- orthorhombic ordered Ba$_{0.5}$Ca$_{0.5}$Cu$_2$Si$_2$N [Cmmm]: HSE06 hybrid DFT (remark: doubtful: the cell and its end members may not have kept one structure) excess enthalpy over a mechanical mixture of I4/mmm CaCu$_2$Si$_2$N and I4/mmm BaCu$_2$Si$_2$N 18.58 meV/atom